* TiCr2NbO8 (C222), at 3 GPa: MACE-MPA-0 (machine-learned potential) volume 11.8 Å³/atom
* FePd2Ni (I4/mmm): DFT (r2SCAN) volume 13.3 Å³/atom